First-principles data

| Formula | Space group | Case | Functional | Remark | Result |
|---|---|---|---|---|---|
| AlHCl2/Rh(111) adsorption system | - | - | optB88-vdW//rev-vdW-DF2 | the same calculation in rev-vdW-DF2 missed its lab check on binding energies | ΔG_ads (harmonic approximation, 200 °C, 10 Pa) -1.55 eV; ΔG_ads (harmonic approximation, 300 °C, 10 Pa) -1.30 eV; ΔG_ads (harmonic approximation, 400 °C, 10 Pa) -1.05 eV |
| (111) face of silicon with one hydrogen atom chemisorbed on every outermost atom | - | reaction Si-H* + SiH3(NiPr2) → Si-SiH3* + HNiPr2 (ligand exchange on a hydrogen-ended surface), cell area 1.15 nm² | HSE06-D3(BJ)//r2SCAN+rVV10 with a ωB97M-V cluster correction | not checked against measurements | reactant adsorption energy (negative if bound) -0.52 eV; reaction energy with reactants and products at infinite separation 0.00 eV; ΔE (separated reactants → adsorbed products, before desorption) -0.34 eV; E_des of the gas-phase product 0.34 eV |
| β-Si3N4 | P63/m | B on Si's site next to a vacancy of N, charge +1, spin 1/2, on the N site with 3 Si at a mean 1.73 Å, about Cs symmetry, nucleus: N with 3 Si at 1.70 to 1.76 Å, 1.7 Å from the atom with the most spin | PBEsol on HSE06 geometries | this charge is never the stable one | ¹⁴N Fermi contact hyperfine constant 12.5 MHz; b(¹⁴N) in A∥ = a + 2b 1.82 MHz; quadrupolar coupling constant CQ for nitrogen-14 -2.11 MHz; spin-up minus spin-down electron count in the atom's Voronoi cell 0.038 electrons |
| gas-phase ion-pair formation e⁻ + dmamp → CH2NMe2⁻ + Me2CO⁺ + e⁻ | - | parent molecule: 1-dimethylamino-2-methyl-2-propoxyl radical | PBE0-D3(BJ)//ωB97X-D3(BJ) | not checked against measurements | thermochemical onset at 0 K 9.71 eV |
| SrIrIn4 | Pmma | r2SCAN structure, axes b < c < a | PBEsol + Boltzmann transport with a constant mean free path | not checked against measurements | three-axis average of the transverse orbital MR at a field-mean free path product of 100 T nm 1.9 %; three-axis average of the transverse orbital MR at a field-mean free path product of 1000 T nm 54 %; orbital Δρ/ρ (B ∥ I, three-axis average, Bℓ = 100 T nm) 0.54 %; orbital Δρ/ρ (B ∥ I, three-axis average, Bℓ = 1000 T nm) 9.2 % |
| the reaction CH3CH2CH2CH* → CH3CH2CH2C* + H* on Al-terminated γ-TiAl(110) | - | - | RPBE//rev-vdW-DF2 | - | energy barrier for the surface reaction from the adsorbed initial state 0.47 eV |
| ferroelectric orthorhombic hafnium(IV) oxide | - | Hf-site vacancy (VHf), charge -1, spin 1/2, about C1 symmetry, nucleus: Hf with 7 O at 2.05 to 2.31 Å, 4.16 Å from the atom with the most spin | DD-PBE0 on HSE06 geometries | the state is in doubt; the electron may be partly the host's own; the isotropic part lacks core polarization | ¹⁷⁷Hf Fermi contact hyperfine interaction 0.97 MHz; ¹⁷⁷Hf anisotropic hyperfine parameter b (A∥ = a + 2b) 0.18 MHz |
| Ta-terminated rock-salt TaN(111) / bcc W(110) junction | - | stack order bottom → top, 5:6 coincidence-lattice match, strained by at most 1%, twist angle 19° between consecutive crystals' close-packed rows | LAK + Landauer transport | the same calculation in r2SCAN missed its lab check on sharp joins of pure metals; an idealized interface | areal resistance 2.00 fΩ m²; avg. electron reflectance as seen from the bottom TaN side 80.1 %; mean electron reflection probability for incidence from the upper W 53.5 %; ballistic Landauer conductance per unit area 0.3331 ×10¹⁵ S/m² |
| gallium mononitride | - | O–H defect pair (O_N–H_i), lowest formation energy configuration for each q | HSE | the pair may not be bound; not checked against measurements | (2+/0) charge transition level above the VBM 2.10 eV; ∂(ε(+2/0) − E_VBM)/∂P -5 meV/GPa; pressure coefficient of EC − ε(+2/0) 43 meV/GPa |
| carbon | Fd-3m | Al–vacancy pair (AlC–VC), lowest formation energy configuration for each q | DD-r2SCAN | - | minimum principal component of the elastic dipole tensor, charge state -2, Fermi level at the valence band maximum (positive for expansion) -12.8 eV; intermediate principal value of the force dipole tensor (elastic dipole, positive for dilation of the crystal) in the -2 charge state, EF at the valence band top 24.7 eV; P1 in the -2 charge state for EF = Ev (elastic dipole principal values ordered P1 ≥ P2 ≥ P3, positive for dilatation of the crystal) 31.9 eV |
| Rh_5 cluster on α-cristobalite SiO2(101) with 4.9 Si-CH3 groups per nm² | - | most stable structure located, not reacted with the substrate | r2SCAN+rVV10 | this method missed its lab check; rests on an intact structure that is metastable against reacting with the surface | ΔE per atom relative to bulk metal 2.83 eV; per-atom atomization energy of the supported cluster, to free atoms and the bare surface 2.96 eV; fragmentation energy into adsorbed clusters of 3 and 2 atoms 3.97 eV |
| the gas-phase reaction TaF4Cl → TaF4 + Cl | - | - | a collision-limit estimate on ωB97M(2)//PBE0-D3(BJ) | not checked against measurements | log10(k∞,max/s⁻¹) at 200 °C -28.7; log10(k∞,max/s⁻¹) at 300 °C -20.8; log10(k∞,max/s⁻¹) at 400 °C -15.2 |